Computed values

| compound | space group | system | theory | remark | result | experiment |
|---|---|---|---|---|---|---|
| indium (In) | #194 | - | PBEsol | - | electronic DOS in a window of about ±0.2 eV centered on the Fermi energy 0.448 states/eV per atom | - |
| ordered Sn1.5Si0.5C3 | #160 | - | rSCAN | - | electronic DOS in a window of about ±0.2 eV centered on the Fermi energy 0.173 states/eV per atom | - |
| Sn2AuPd5 | #38 | P = 8 GPa | WC+SOC | - | electronic DOS in a window of about ±0.2 eV centered on the Fermi energy 0.351 states/eV per atom | - |
| Pb4C3Ge | #156 | - | r2SCAN | - | electronic DOS in a window of about ±0.2 eV centered on the Fermi energy 0.300 states/eV per atom | - |
| Heusler MnCo2Si | Fm-3m | at 5 GPa | r2SCAN | - | electronic DOS in a window of about ±0.2 eV centered on the Fermi energy 0.269 states/eV per atom; ⟨vF⟩ 5.853 10⁵ m/s; spin polarization near the Fermi level 99.92 %; largest local magnetic moment (spin contribution) 3.027 μB | MnCo2Si (Heusler, Fm-3m) at ambient pressure: ordered moment = 3.57 μB (for Mn) |
| B2 AlSc | - | - | r2SCAN | - | electronic DOS in a window of about ±0.2 eV centered on the Fermi energy 0.369 states/eV per atom; ⟨vF⟩ 5.080 10⁵ m/s; Hill-averaged shear modulus GH 46.60 GPa; VRH Young's modulus 117.4 GPa; c11 99.92 GPa; c12 72.17 GPa | - |
| Al3CuCo2W2 | #47 | (100) in-plane biaxial strain of -1.5% | PBE | - | electronic DOS in a window of about ±0.2 eV centered on the Fermi energy 0.746 states/eV per atom; E_strained − E_unstrained 3.096 meV atom⁻¹; average in-plane stress (tensile positive) -2.653 GPa | - |
| In4GaAs2Bi3 | #119 | - | PBEsol | doubtful | electronic DOS in a window of about ±0.2 eV centered on the Fermi energy 0.100 states/eV per atom | - |
| Al3Zr3Y2 | #38 | - | PBE | - | electronic DOS in a window of about ±0.2 eV centered on the Fermi energy 0.852 states/eV per atom | - |
| rock salt niobium monocarbide | #225 | biaxially strained by -4.5% in the (111) plane, cell otherwise fixed | PBEsol | - | electronic DOS in a window of about ±0.2 eV centered on the Fermi energy 0.331 states/eV per atom; ⟨vF⟩ 8.633 10⁵ m/s; E_strained − E_unstrained 117.3 meV atom⁻¹; average in-plane stress (tensile positive) -41.81 GPa | - |
| CdAu3 | #221 | P = 12 GPa | vdW-DF-C09 | - | electronic DOS in a window of about ±0.2 eV centered on the Fermi energy 0.284 states/eV per atom | - |
| NbCSi | Fdd2 | at 1.5 GPa | PBE | - | electronic DOS in a window of about ±0.2 eV centered on the Fermi energy 0.447 states/eV per atom | - |